AgZn$_4$Ga intermetallic (space group C2/c, No. 15) by DFT-r2SCAN -> interband ε$_2$ at 3 eV 9.6, interband ε$_2$ at 5 eV 1.9
Mg$_8$RhPd$_2$ intermetallic (space group Immm, No. 71) by DFT-r2SCAN -> interband ε$_2$ at 3 eV 8.9, interband ε$_2$ at 5 eV 3.4
Co$_3$Ni intermetallic (space group R$\bar{3}$m, No. 166) by DFT-r2SCAN -> interband ε$_2$ at 0.5 eV 85, interband ε$_2$ at 0.75 eV 45, interband ε$_2$ at 1 eV 32, interband ε$_2$ at 1.25 eV 27, interband ε$_2$ at 1.5 eV 23, interband ε$_2$ at 2 eV 20
Ba2ScPd3As4 (space group P-4m2) by DFT-r2SCAN -> interband ε$_2$ at 3 eV 9.9, interband ε$_2$ at 5 eV 7.0
Ag$_3$Au$_4$ intermetallic (space group I4/mmm, No. 139) by DFT-r2SCAN -> interband ε$_2$ at 0.5 eV 70, interband ε$_2$ at 0.75 eV 41, interband ε$_2$ at 1 eV 16, interband ε$_2$ at 1.25 eV 7.7, interband ε$_2$ at 1.5 eV 4.6, interband ε$_2$ at 2 eV 2.7
L21 LuCu$_2$In by DFT-r2SCAN -> interband ε$_2$ at 0.5 eV 20, interband ε$_2$ at 0.75 eV 13, interband ε$_2$ at 1 eV 21, interband ε$_2$ at 1.25 eV 26, interband ε$_2$ at 1.5 eV 23, interband ε$_2$ at 2 eV 17
Ta$_2$W$_4$Mo intermetallic (space group R$\bar{3}$m, No. 166) by DFT-r2SCAN -> interband ε$_2$ at 3 eV 20, interband ε$_2$ at 5 eV 20
Ru$_2$GeSb (space group Pmc2$_1$, No. 26) by DFT-r2SCAN -> interband ε$_2$ at 0.5 eV 6.4, interband ε$_2$ at 0.75 eV 12, interband ε$_2$ at 1 eV 21, interband ε$_2$ at 1.25 eV 16, interband ε$_2$ at 1.5 eV 13, interband ε$_2$ at 2 eV 18